compound; space group; functional; result
orthorhombic Ba(OH)2·3H2O; Pnma, No. 62; r2SCAN + spin-orbit coupling; r2SCAN gap with the coupling 5.58 eV
monoclinic Ag2 Mg3 Y2; C2/m, No. 12; r²SCAN; "reflectance (450 nm) 55 %; reflectance (550 nm) 63 %; reflectance (633 nm) 63 %; reflectance (650 nm) 64 %"
Nb6PdSn; Cmmm; r²SCAN; "electrons per atom (filled shells, Sn 5p) 2.9; band centre from the Fermi level (filled shells, Sn 5p) -3.37 eV"
orthorhombic Ba1 Cu1 Se1 Te2 Y1; Cmcm, No. 63; r2SCAN+rVV10; "band centre from the valence band top (filled shells, Te 5s) -10.79 eV; electrons per atom (filled shells, Te 5p) 4.9; band centre from the valence band top (filled shells, Te 5p) -2.36 eV; electrons per atom (filled shells, Se 4p) 5.0; band centre from the valence band top (filled shells, Se 4p) -3.24 eV"
rhombohedral Dy3 Hf1 S8 Tl3; R-3m, No. 166; r2SCAN+rVV10; "hole mass (in the ab plane) 0.80 m_e; hole mass (along c) 0.20 m_e"
orthorhombic Au1 In5 Sc6; Cmmm, No. 65; r²SCAN; "elastic constant (C44) 56.5 GPa; elastic constant (C55) 57.9 GPa; elastic constant (C66) 29.0 GPa"
orthorhombic Ga4 La3 Pt4; Immm, No. 71; r²SCAN; "interband ε2 (3 eV) 14; interband ε2 (5 eV) 7.4"
cubic Ca1 La1 Pd4; F-43m, No. 216; r²SCAN; "states at the Fermi level per eV per atom of its element (Ca 3d) 0.21; states at the Fermi level per eV per atom of its element (La 5d) 0.85; states at the Fermi level per eV per atom of its element (La 4f) 0.058; states at the Fermi level per eV per atom of its element (Pd 4d) 0.33"